Calculated properties

At the PBEsol on HSE06 geometries level, a Cr-for-Si substitution (Cr_Si) in β-Si₃N₄ (charge -2, spin 2, about Cs symmetry, nucleus: N with 2 Si at 1.64 Å and 1 Cr at 2.00 Å, 2.0 Å from the atom with the most spin, mean of 2 alike) shows an a_iso(¹⁴N) of -1.27 MHz, a nitrogen-14 anisotropic hyperfine parameter (A∥ − a)/2 of -0.30 MHz, a ¹⁴N quadrupole coupling constant e²qQ/h of 0.94 MHz and a net spin within the atom's Voronoi cell of 0.080 electrons.